Calculated properties

Within r²SCAN, LaPtGaO6 in P312 is found to have a ΔEf of -1.78 eV/atom.

TiMo7 in Cmmm, orthorhombic (-2% biaxial strain parallel to (100)) was studied in SevenNet-l3i5 (machine-learned potential), where its strain energy per atom equals 11.25 meV/atom and its average in-plane stress (tensile positive) equals -5.608 GPa.

WPt5Pd2 in Fmmm, orthorhombic was studied in r²SCAN (remark: doubtful: it includes the strain energy of another functional's geometry), where its ΔEf equals -0.18 eV/atom.

LaHgPb in P63mc was studied in LDA (VWN), where its theoretical Eg equals 0.00 eV.

Nb5Mn4Rh in P4/mmm was studied in PET-OMat-S (machine-learned potential), where its ΔEf equals -0.16 eV/atom.

Within r2SCAN+rVV10, ZrTiS4 in C2/m (remark: doubtful: it includes the strain energy of another functional's geometry) is found to have a ΔEf of -1.70 eV/atom.

TiMnCo4Sn2 in P4/nmm, tetragonal was studied in PBEsol, where its length of lattice vector a equals 4.217 Å, its c equals 11.89 Å, its mass density equals 9.043 g/cm3 and its mean nearest-neighbor separation equals 2.570 Å.

Ti5Mo3 in P4/mmm, tetragonal (uniaxially strained by -1.5% along [001]) was studied in PBEsol+DMFT, where its largest lasting magnetic moment of any d shell in the paramagnetic regime equals 0.201 μ_B, its maximum short-time (τ = 0) d-shell moment equals 1.764 μ_B and its effective mass enhancement equals 1.169.

Ti4AlC2Te in P-6m2 was studied in PBEsol, where its N(E) within ~0.2 eV of EF equals 0.312 states/eV per atom.

Zr3Co2Cu in P4/mmm, tetragonal was studied in EAM (force field), where its K0 equals 126 GPa.

NiAs-type CrTe was studied in RPA@PBEsol (remark: doubtful: it includes the strain energy of another functional's geometry), where its ΔEf equals -0.13 eV/atom.

Nb3CrAl2C2 in P3m1, trigonal was studied in PBEsol, where its N(E) within ~0.2 eV of EF equals 0.437 states/eV per atom.

TaMoAsP in Imm2, orthorhombic was studied in r2SCAN+rVV10, where its N(E) within ~0.2 eV of EF equals 0.356 states/eV per atom and its average Fermi velocity equals 5.054 10⁵ m/s.

Within BLYP, PdNiSn4 in P4/mmm (+1.5% uniaxial strain along [001]) is found to have an average volume per atom of 24.2 Å3/atom.

ordered PbS0.25Se0.5Te0.25 in P4/mmm, tetragonal was studied in MACE-MPA-0 (machine-learned potential), where its average volume per atom equals 31.0 Å3/atom.

AgIn5 in P4/mmm, tetragonal was studied in HSE06, where its N(E) within ~0.2 eV of EF equals 0.381 states/eV per atom.

Within r²SCAN, Ag2ZnSiTe4 in I-4, tetragonal is found to have a conduction-band effective mass of 0.11 m0.

Mn4CuC2As in P-6m2, hexagonal was studied in HSE06 (remark: doubtful), where its K0 equals 62 GPa.

Within r²SCAN, ordered Ba2AuSb0.5P0.5 in P2/m, monoclinic is found to have a lowest zone-center optical phonon frequency (negative if imaginary) of 16.19 1/cm.

Within PBEsol, HfPo in P63/mmc, hexagonal is found to have a θD from the mean sound velocity of 238.8 K.

Within GAM, In2AlN2As in P3m1, trigonal (+2% biaxial strain parallel to (0001)) is found to have an average volume per atom of 19.1 Å3/atom.

Within PBEsol, Ca2Ir2Al in Immm, orthorhombic (uniaxially strained by -1.5% along [001]) is found to have an average volume per atom of 19.9 Å3/atom.

C14H12Cl6Si2 in P-1, triclinic (at a pressure of 1 GPa) was studied in HSE06+D3, where its largest H–ligand distance in the first coordination shell equals 1.096 Å and its volumetric strain equals -7.953 %.

Within LDA, Pt2SnSi2 in P63/mmc, hexagonal is found to have an average volume per atom of 17.2 Å3/atom.